tetragonal HfPt₂Cu(100) in I4/mmm, 5.9 Å slab
functional: HSE06
density of states within about 0.2 eV of the Fermi level: 0.677 states/eV per atom

α′-Ag₃In in Pm3̄m
functional: rSCAN
density of states within about 0.2 eV of the Fermi level: 0.291 states/eV per atom
mean Fermi velocity: 12.64 10⁵ m/s

tetragonal Sr₂Sb₂Te(100) in I4/mmm, 6.4 Å slab
functional: r2SCAN+SOC
remark: doubtful
density of states within about 0.2 eV of the Fermi level: 0.490 states/eV per atom

Ca3MnGa3Ge2 in P-62m, (10-10) surface, 6.0 Å film
functional: PBEsol
density of states within about 0.2 eV of the Fermi level: 0.768 states/eV per atom
spin polarisation near the Fermi level: 6.20 %
largest spin moment on one atom: 3.410 μB

hexagonal BaAg₂(112̄0) in P6/mmm, 9.6 Å slab
functional: mBEEF
remark: doubtful
density of states within about 0.2 eV of the Fermi level: 0.448 states/eV per atom

V2RhGa in I4/mmm, (100) surface, 6.2 Å film
functional: PBEsol
density of states within about 0.2 eV of the Fermi level: 1.059 states/eV per atom

orthorhombic NiSbAs(110) in Pmn2₁, 8.9 Å slab
functional: WC
density of states within about 0.2 eV of the Fermi level: 0.247 states/eV per atom

Hf2Co2Au in P4/mbm
functional: PBEsol
density of states within about 0.2 eV of the Fermi level: 0.928 states/eV per atom
shear modulus (Hill average): 63.38 GPa
Young's modulus (Hill average): 170.1 GPa
elastic constant C11: 254.2 GPa
elastic constant C12: 140.4 GPa
elastic constant C13: 153.6 GPa